Simulation summary

When the (010) face of Mg3PtPd intermetallic (space group Cmcm, #63) (15.9 Å film) is calculated with DFT-HSE06, the near-Fermi-level density of states (DOS, window half-width ≈ 0.2 eV) is 0.297 states/eV per atom.